First-principles data

r²SCAN run on KWO2F3 [Imma] finished: electron effective mass along [100] = 2.8 m0, me* along b = 4.2 m0, electron m* (∥ c) = 7.9 m0
r²SCAN run on MgCdS₂ [No. 12] finished: hole eff. mass (14° from a) = 0.57 m0, effective mass of holes in the b direction = 1.9 m0, m* of holes at 14° from the normal to (001) = 4.4 m0
r²SCAN run on Y2MgRh5B2 [P4/mbm] finished: DOS(EF) = 0.38 per eV per atom
r²SCAN run on PbEuZr₂O₆ [No. 44] finished: minimum Zr–O interatomic distance = 2.09 angstrom, minimum Eu–O interatomic distance = 2.46 angstrom, minimum Pb–O interatomic distance = 2.58 angstrom